Simulation summary

r²SCAN predicts that Fe$_6$Ge$_5$(100) surface [C2/m] (remark: perhaps lowered by a distortion) has an E$_{surf}$ of 1.24 J/m².
r²SCAN predicts that BaNi$_2$Si$_2$(105) surface [I4/mmm] (without spin polarization) has an E$_{surf}$ of 0.84 J/m².
r²SCAN gives V$_3$Zn(211) surface [Pm-3n] an E$_{surf}$ of 2.17 J/m².
r²SCAN gives the (100) surface of CaGa2O4 [P21/c] an E$_{surf}$ of 1.16 J/m².
r²SCAN predicts that BaHg$_2$Sn$_2$(40-1) surface [C2/m] has an E$_{surf}$ of 0.49 J/m².
r²SCAN gives the (110) surface of Zr5Si3 [I4/mcm] an E$_{surf}$ of 1.84 J/m².
r²SCAN gives Cs$_4$Tl$_2$O(11-20) surface [R-3m] an E$_{surf}$ of 0.14 J/m².
r²SCAN+rVV10 gives As$_3$TeSe$_2$(0001) surface [P-3m1] an E$_{surf}$ of 0.18 J/m².